Computed values

Crystal, Symmetry, System, measured, Theory, Remark, Result
Cd2SeTe, "R3m, no. 160", "(11-20) slab, film thickness 9.1 Å", -, PBEsol, -, electron affinity (EA) 4.28 eV
Pd2GeSi, "Pmn21, no. 31", -, -, PET-OMat-S (machine-learned potential), -, polycrystalline shear modulus in the Voigt-Reuss-Hill approximation 44.83 GPa; Hill Young's modulus EH 121.0 GPa; Poisson's ratio (Voigt–Reuss–Hill average) 0.350; polycrystalline longitudinal elastic wave velocity vl 4.862 km/s; polycrystalline transverse sound velocity 2.336 km/s; elastic Debye temperature θD 311.3 K
Nb4CN3, "Cm, no. 8", "neutral Vac_Nb defect (next to 3 C and 3 N), 24 atoms per supercell", -, PBE, -, density of electronic states g(E) within roughly 0.4 eV on either side of the Fermi level 0.343 states/eV per atom
Cd2ZnSe2Te, "Cm, no. 8", "neutral Vac_Se defect (next to 2 Cd and 2 Zn), 36-atom supercell, referenced to the pure elements", -, PBE, doubtful: it includes the strain energy of another functional's geometry, formation enthalpy 2.23 eV
Ca2Au2Pb, "P4/mbm, no. 127", "(1 0 0) slab, film thickness 3.9 Å", -, LDA, -, surface energy σ 0.99 J/m^2
sulvanite Cu3TaS4, -, "neutral S_Cu defect, 32 atoms per supercell", -, PBE, -, mean outward displacement of first-shell atoms from the defect site 0.316 angstrom; largest host-atom relaxation distance 0.891 angstrom
RhIrO4, "Cmmm, no. 65", "neutral N_i defect, 24-atom supercell, referenced to the pure elements", -, r²SCAN, doubtful: it includes the strain energy of another functional's geometry, formation enthalpy 3.65 eV
SnGe2S5Se, -, 2D sheet, -, PBE, -, nearest-neighbor distance averaged over all atoms 2.471 angstrom; thickness d from the bottommost to the topmost atom 2.994 angstrom; unit-cell parameter a 6.158 angstrom; lattice constant b 10.70 angstrom; average nearest-neighbor distance around Sn (CN = 6) 2.600 angstrom; average nearest-neighbor distance around Ge (CN = 6) 2.470 angstrom
BiSbTe3, -, "neutral Te vacancy (next to 1 Bi and 2 Sb) in a sheet, 20-atom cell", -, HSEsol, -, computed widest band gap in the vicinity of the Fermi level 0.545 eV; computed energy of the lowest unoccupied state relative to the highest occupied state 0.416 eV
ZrSi2-type HfSi2, -, "(0 0 1) slab, film thickness 9.1 Å", HfSi2 (Cmcm): work function = 4.51 eV (298 K), PBE, -, work function Φ 4.47 eV
cubic TlI, -, "neutral Vac_I defect, supercell of 32 atoms, under iodine-rich conditions", -, r²SCAN, -, formation enthalpy 2.66 eV
Eu2Cl3F, "Pn-3m, no. 224", -, -, PBE, -, net magnetization 2.33 μB per atom
ZrHfCN, "I-4m2, no. 119", -, -, WC, doubtful: it includes the strain energy of another functional's geometry, mixing energy relative to ZrHfN2 and ZrHfC2 in the P4/mmm structure -61.08 meV atom⁻¹
SbI3Cl2F6, "P-1, no. 2", -, -, SevenNet-0+D3(BJ) (machine-learned potential), doubtful: the cell and its end members may not have kept one structure, mixing energy relative to SbI3Cl8 and SbI3F8 in the P-1 structure 38.85 meV atom⁻¹
InGaSb2, "P3m1, no. 156", "(11-20) slab, film thickness 8.9 Å", -, PBE, doubtful: it includes the strain energy of another functional's geometry, surface energy σ 0.32 J/m^2
In2Al2AsSb3, "Pmm2, no. 25", -, -, r²SCAN, -, computed widest band gap in the vicinity of the Fermi level 0.716 eV; computed energy of the lowest unoccupied state relative to the highest occupied state 0.716 eV